Calculated properties

DFT-HSE06 gives Ag migration by the interstitial mechanism in monoclinic ZrO2 in P21/c (path: the lowest for long-range travel, charge +1) (remark: a rival form or path lies close; not checked against measurements) a lowest principal value of the saddle's elastic dipole less the ground state's orientation average (positive if it expands the crystal) of 1.0 eV, a middle principal value of the saddle's elastic dipole less the ground state's orientation average (positive if it expands the crystal) of 9.9 eV and a highest principal value of the saddle's elastic dipole less the ground state's orientation average (positive if it expands the crystal) of 15.8 eV.
DFT-r2SCAN predicts that H interstitial migration in 4H-SiC (path: the lowest for long-range travel within one plane, charge +1) (remark: a rival form or path lies close; not checked against measurements) has a lowest principal value of the saddle's elastic dipole less the ground state's orientation average (positive if it expands the crystal) of -6.0 eV, a middle principal value of the saddle's elastic dipole less the ground state's orientation average (positive if it expands the crystal) of 0.4 eV and a highest principal value of the saddle's elastic dipole less the ground state's orientation average (positive if it expands the crystal) of 2.3 eV.